First-principles data

We ran PBE on K2CuFeF6 (space group P4/mmm, #123) and found that its calculated bandgap energy is 0.00 eV.